When Pd substituting for In (site 2 of 2) in Ti2In5 [P4/mbm] (1 in 20) is calculated with r2SCAN, the N(E) within ~0.4 eV of EF is 0.667 states/eV per atom. When GeP2PbPt10 [I4/mmm, tetragonal] is calculated with HSEsol, the N(E) within ~0.4 eV of EF is 0.285 states/eV per atom. When AuGeLa2 [P4/mmm, tetragonal] is calculated with r2SCAN, the N(E) within ~0.4 eV of EF is 0.758 states/eV per atom. When a neutral cobalt vacancy (VCo) in CoMgZr [Cmcm, orthorhombic] (36-atom cell) is calculated with LDA, the N(E) within ~0.4 eV of EF is 0.734 states/eV per atom. When an antimony atom occupying a tungsten lattice site (SbW) (site 2 of 4) in STe3W2 [Pm, monoclinic] (12.5% Sb) is calculated with LDA, the N(E) within ~0.4 eV of EF is 0.374 states/eV per atom. When a neutral manganese vacancy (VMn) (next to 8 Al and 6 Mn) in Al4FeMn3 [P4/mmm, tetragonal] (32-atom cell) is calculated with MS-B86bl, the N(E) within ~0.4 eV of EF is 0.606 states/eV per atom, the spin polarisation in the vicinity of the Fermi level is -33.49 %, the total spin magnetic moment of the cell is 24.23 μB and the maximum site-projected spin moment is 2.618 μB. We ran OFR2 on a neutral W vacancy in TaWSe4 [Pmma] (24-atom cell) (remark: doubtful: the cells may differ in a second way, such as a distortion that only some of them made, so their differences needn't come from the stated change) and found that its N(E) within ~0.4 eV of EF is 0.403 states/eV per atom. When Ge substituting for Ga (4-fold site) in Sr2Pt4Ga3Si [C222] (1 in 9) is calculated with optB88-vdW, the N(E) within ~0.4 eV of EF is 0.438 states/eV per atom. When neutral interstitial nitrogen (N_{i}) in Cr2O8Sr3 [R-3m, rhombohedral] (26-atom cell) is calculated with r2SCAN, the N(E) within ~0.4 eV of EF is 0.368 states/eV per atom, the spin polarisation in the vicinity of the Fermi level is 99.99 % and the total spin magnetic moment of the cell is 1 μB. We ran r2SCAN on Ni3Sb2As2 [P21/c] and found that its N(E) within ~0.4 eV of EF is 0.479 states/eV per atom. When a zirconium atom occupying a tantalum lattice site (Zr_{Ta}) (site 2 of 2) in C4MoTa4V [P-1, triclinic] (1 in 12) is calculated with r2SCAN, the N(E) within ~0.4 eV of EF is 0.522 states/eV per atom. When IrMg3Y4 [P4/mmm, tetragonal] is calculated with rev-vdW-DF2, the N(E) within ~0.4 eV of EF is 0.828 states/eV per atom. When a lead atom occupying an indium lattice site (PbIn) in In2ZnZr3 [P4/mmm, tetragonal] (1 in 18) is calculated with MS-PBEl, the N(E) within ~0.4 eV of EF is 0.742 states/eV per atom. When Cs2MoBr6 [Fm-3m] is calculated with GAM, the N(E) within ~0.4 eV of EF is 0.433 states/eV per atom, the spin polarisation in the vicinity of the Fermi level is 99.04 % and the maximum site-projected spin moment is 1.876 μB. When Ge substituting for B in BaScB2O6 [R-3] (1 in 8) is calculated with PBEsol, the N(E) within ~0.4 eV of EF is 0.426 states/eV per atom. We ran r2SCAN+SOC on AuMg4PdPt2 [R-3m, rhombohedral] and found that its N(E) within ~0.4 eV of EF is 0.318 states/eV per atom. When a neutral Au vacancy in Nb3Au [Pm-3n] (32-atom cell) is calculated with PBEsol (remark: doubtful: the average over energy may be far from the value at the Fermi level itself, and can even change the other way), the N(E) within ~0.4 eV of EF is 1.161 states/eV per atom. We ran LDA on O substituting for P (site 1 of 2) in MgPtP [Pmc21] (1 in 8) and found that its N(E) within ~0.4 eV of EF is 0.288 states/eV per atom. We ran LDA on MAX-phase CGaV2 and found that its N(E) within ~0.4 eV of EF is 0.575 states/eV per atom. When a bromine atom occupying an oxygen lattice site (Br_{O}) (site 2 of 3) in Ruddlesden–Popper O7Sr3V2 [I4/mmm, tetragonal] (1 in 28) is calculated with r2SCAN+D3(BJ) (remark: doubtful: the cells may be in different spin or electronic states, so their differences needn't come from the stated change), the N(E) within ~0.4 eV of EF is 0.223 states/eV per atom. We ran HSE06 on Cu6Ni5Rh [P2/m, monoclinic] and found that its N(E) within ~0.4 eV of EF is 0.273 states/eV per atom. We ran r2SCAN on a neutral iridium vacancy (Vac_{Ir}) (site 1 of 2) in CrIr6V [P-6m2, hexagonal] (24-atom cell) and found that its N(E) within ~0.4 eV of EF is 0.663 states/eV per atom. When a nitrogen atom occupying an oxygen lattice site (N_{O}) (1-fold site) in tetragonal O3PbV (4.17% N) is calculated with PBEsol, the N(E) within ~0.4 eV of EF is 0.395 states/eV per atom, the spin polarisation in the vicinity of the Fermi level is 87.37 %, the total spin magnetic moment of the cell is 6.998 μB and the maximum site-projected spin moment is 0.944 μB. We ran PBEsol on a nickel atom occupying a silver lattice site (NiAg) in AgAu2Mn [I-4m2, tetragonal] (1 in 9) and found that its N(E) within ~0.4 eV of EF is 0.414 states/eV per atom, its spin polarisation in the vicinity of the Fermi level is -28.75 %, its total spin magnetic moment of the cell is 38.01 μB and its maximum site-projected spin moment is 4.061 μB. We ran rMS-RPBEl on BiLaTeY [R3m, rhombohedral] and found that its N(E) within ~0.4 eV of EF is 0.461 states/eV per atom. When AlHfInTi [I4/mmm, tetragonal] is calculated with vdW-DF2, the N(E) within ~0.4 eV of EF is 0.796 states/eV per atom, the G_VRH is 45.31 GPa, the aggregate Young's modulus Y (VRH) is 116.5 GPa, the maximum phonon frequency at Γ (simulation cell) is 304.6 cm^-1, the Ti2InAl–Hf2InAl mixing energy (P4/mmm endmembers as reference) is 3.382 meV per atom and the Hill-averaged Poisson ratio is 0.285. We ran HSE06 on Al3Co4Ga [Pmmm, orthorhombic] and found that its N(E) within ~0.4 eV of EF is 0.261 states/eV per atom. We ran HSE06 on BaPb3 [R-3m] and found that its N(E) within ~0.4 eV of EF is 0.432 states/eV per atom. We ran r2SCAN on GeNi2 [P63/mmc, hexagonal] and found that its N(E) within ~0.4 eV of EF is 0.545 states/eV per atom. When a neutral erbium vacancy (VEr) in ErFe2Si2 [I4/mmm, tetragonal] (25-atom cell) is calculated with HSE06, the N(E) within ~0.4 eV of EF is 0.299 states/eV per atom, the spin polarisation in the vicinity of the Fermi level is -10.01 %, the total spin magnetic moment of the cell is 22.81 μB and the maximum site-projected spin moment is 2.975 μB. We ran PBEsol on a tantalum atom occupying a neptunium lattice site (TaNp) in NpSi2 [C2/c, monoclinic] (1 in 8) and found that its N(E) within ~0.4 eV of EF is 1.601 states/eV per atom, its spin polarisation in the vicinity of the Fermi level is 9.00 %, its total spin magnetic moment of the cell is 3.853 μB and its maximum site-projected spin moment is 3.290 μB. When an antimony atom occupying a germanium lattice site (SbGe) in GeMn2Ni3 [R-3m, rhombohedral] (1 in 4) is calculated with HSE06, the N(E) within ~0.4 eV of EF is 0.297 states/eV per atom, the spin polarisation in the vicinity of the Fermi level is -31.95 %, the total spin magnetic moment of the cell is 39.59 μB and the maximum site-projected spin moment is 4.341 μB.